Calculated properties

- Hf2ZrC3 [P-3m1]: r2SCAN cell volume per atom 12.7 Å^3/atom
- Rh3Pd2 [R-3m]: r²SCAN+rVV10 cell volume per atom 14.0 Å^3/atom